Computed values

Q: What does DFT (LDA) give for B$_\text{C}$ (site 5 of 5) in ordered Sn$_{0.2}$Si$_{0.8}$C in Cm, No. 8 (1/15 substitution)?
A: The a-axis lattice constant is 10.52 Å, the unit cell dimension b is 3.155 Å, the cell parameter along the c axis is 7.761 Å, the average bond length at the dopant site (3 nearest neighbors) is 1.933 Å and the volume change per atom is 1.292 %.

Q: What does PW91 give for BaMg$_{4}$Y in P$\bar{6}$m2, No. 187 (remark: doubtful: it includes the strain energy of another functional's geometry)?
A: The formation energy from the elements is -0.04 eV/atom.

Q: What does DFT-PBEsol give for the (010) surface of OsSbSe in P21/c (12.6 Å film)?
A: The ionization energy is 4.78 eV.

Task: estimate the DFT (LDA) result for the (110) surface of chalcopyrite CuGaSe$_{2}$ (7.9 Å thick film).
Answer: surface energy σ 0.59 J/m^2

Task: estimate the DFT-PBEsol result for Nb$_\text{Sc}$ in ScHf$_{5}$ in P$\bar{6}$2m, No. 189 (1/6 substitution).
Answer: density of states N(E) averaged over approximately E$_{F}$ ± 0.4 eV 0.872 states/eV per atom

Task: estimate the DFT-PBEsol result for Cl substituting for S (site 1 of 5) in Cd4Hg2S5Se in Cm (1 in 15).
Answer: a-axis lattice constant 15.47 Å, unit cell dimension b 4.193 Å, cell parameter along the c axis 9.949 Å, average bond length at the dopant site (4 nearest neighbors) 2.827 Å and volume change per atom 1.867 %

Q: What does r2SCAN+SOC give for LiAgTa$_{2}$Te$_{6}$ in C2/m, No. 12 (remark: doubtful: it includes the strain energy of another functional's geometry)?
A: The formation energy from the elements is -0.38 eV/atom.

Q: What does DFT-HSE06 give for V$_\text{N}^{×}$ in Al$_{2}$NP in R3m, No. 160 (calculated in a cell of 28 atoms) (remark: doubtful: the moment doesn't fit the electron count, so bands are partly filled on this k-mesh)?
A: The calculated widest gap in the density of states around E$_{F}$ is 0.367 eV, the calculated highest occupied to lowest unoccupied eigenvalue gap is 0.000 eV, the total spin magnetic moment of the cell is 1.996 Bohr magnetons and the maximum local spin moment is 0.087 Bohr magnetons.

Q: What does DFT (LDA) give for MgZnCl4 in C2/m (remark: doubtful)?
A: The hole effective mass m$_{h}$* harmonically averaged over directions is 1.066 m_e.

Q: What does DFT-PBE give for Cl$_\text{S}$ in WS$_{2}$ in P6$_{3}$/mmc, No. 194 (1/16 substitution) (remark: doubtful)?
A: The total spin magnetic moment of the cell is 0.158 Bohr magnetons and the maximum local spin moment is 0.043 Bohr magnetons.

Task: estimate the rev-vdW-DF2 result for TaWS4 in P-3m1.
Answer: formation energy from the elements -1.07 eV/atom

Q: What does DFT-PBEsol give for LiCo$_{2}$GaO$_{4}$ in C2/m, No. 12?
A: The a-axis lattice constant is 11.00 Å, the unit cell dimension b is 2.827 Å, the cell parameter along the c axis is 5.057 Å, the volumetric mass density is 5.699 g/cm^3, the mean nearest-neighbour distance is 1.931 Å and the β (conventional cell) is 106.6 degrees.

Q: What does DFT-r2SCAN give for a (100) film of PdNiGeSi (about 8 Å thick (on the ordered crystal's own axes), with Pt for the outermost Ge)?
A: The density of states N(E) averaged over approximately E$_{F}$ ± 0.2 eV is 0.500 states/eV per atom.

Task: estimate the SCAN result for CoRuNi$_{3}$Si$_{10}$ in Imm2, No. 44 (remark: doubtful: it includes the strain energy of another functional's geometry).
Answer: ΔH$_{mix}$ relative to Co$_{2}$Ni$_{3}$Si$_{10}$ (Immm) and Ru$_{2}$Ni$_{3}$Si$_{10}$ (Immm) -1.290 meV/atom

Task: estimate the r2SCAN+D4 result for Cd$_\text{Tl}$ in TlIn in R$\bar{3}$m, No. 166 (25% Cd doping).
Answer: density of states N(E) averaged over approximately E$_{F}$ ± 0.4 eV 0.423 states/eV per atom

Q: What does SevenNet-l3i5 (machine-learned potential) give for F substituting for O (next to 1 Zr) in Pb2ZrTiO6 in Pm (1 in 18)?
A: The substitution energy is -0.93 eV.

Task: estimate the LDA (VWN) result for InSbSe$_{3}$ in R3m, No. 160.
Answer: electron effective mass m* 0.22 m_e

Task: estimate the HSE06@PBE result for the (100) surface of ordered GaP$_{0.4}$As$_{0.6}$ in Imm2, No. 44 (3.9 Å thick film).
Answer: ionization energy 5.77 eV

Q: What does DFT (LDA) give for As substituting for Si in SiGe in R-3m (1 in 14)?
A: The a-axis lattice constant is 3.904 Å, the cell parameter along the c axis is 19.11 Å, the average bond length at the dopant site (4 nearest neighbors) is 2.453 Å and the volume change per atom is 0.425 %.

Q: What does PET-MAD-S 1.6 (machine-learned potential) give for V$_\text{Ge}^{×}$ (site 6 of 6) in ordered Ge$_{0.75}$Si$_{0.25}$ in P3m1, No. 156 (in the germanium-rich limit, using a cell of 32 atoms)?
A: The E$_{f}$ is 2.97 eV.

Task: estimate the PET-OMat-S (machine-learned potential) result for AlWCN in P3m1, No. 156.
Answer: bulk modulus B 208 GPa

Task: estimate the DFT-PBE result for the (11$\bar{2}$0) surface of TlSbTe$_{2}$ in R$\bar{3}$m, No. 166 (6.7 Å thick film).
Answer: mean nearest-neighbour distance 3.133 Å, film thickness (nucleus to nucleus) 4.728 Å and shortest interatomic distance 2.982 Å

Task: estimate the optB88-vdW result for Cs2PdPt2S4 in C2/m.
Answer: formation energy from the elements -0.88 eV/atom

Q: What does MS2 give for GaAlB$_{3}$N$_{5}$ in R3m, No. 160?
A: The calculated widest gap in the density of states around E$_{F}$ is 2.599 eV and the calculated highest occupied to lowest unoccupied eigenvalue gap is 2.599 eV.

Q: What does WC give for ordered Zn$_{0.25}$Cd$_{0.75}$S in P$\bar{4}$3m, No. 215?
A: The calculated energy gap is 1.23 eV.

Q: What does DFT-PBE give for the (0001) surface of rh-In$_{2}$O$_{3}$ (4.9 Å thick film)?
A: The electron affinity is 4.45 eV.
As measured, In2O3 (Ia-3) has an electron affinity of 4.3 eV.

Task: estimate the PBE+D3(BJ) result for a 2D form of InTe in R3m, No. 160 (thickness of 3 layers).
Answer: cleaving energy 0.32 J/m^2

Task: estimate the DFT (LDA) result for a 2D form of CdI2-type SnSe$_{2}$ (thickness of 3 layers).
Answer: ionization energy 6.12 eV

Q: What does DFT-PBEsol give for the (11-20) surface of WAlN2 in P3m1 (8.9 Å film)?
A: The surface energy σ is 1.49 J/m^2.

Task: estimate the DFT-PBE result for the (010) surface of ordered Co$_{2}$Hf$_{0.5}$Zr$_{0.5}$Si$_{2}$ in C2/m, No. 12 (5.6 Å thick film).
Answer: electron work function 4.51 eV

Task: estimate the DFT (LDA) result for Cd$_\text{Zn}^{×}$ in ordered Cd$_{0.75}$Zn$_{0.25}$Te in Amm2, No. 38 (calculated in a cell of 32 atoms).
Answer: calculated widest gap in the density of states around E$_{F}$ 0.549 eV and calculated highest occupied to lowest unoccupied eigenvalue gap 0.549 eV

Task: estimate the DFT-HSE06 result for the (11$\bar{2}$0) surface of AlB$_{3}$P$_{2}$As$_{2}$ in R3m, No. 160 (8.5 Å thick film).
Answer: ionization energy 5.55 eV